Computed values

When Cu2MnSbS4 (I-42m) is calculated with r²SCAN, the volume per atom is 20.8 Å³/atom.
When NaCuMnCl6 (P312, trigonal) is calculated with r2SCAN+U, the volume per atom is 23.1 Å³/atom.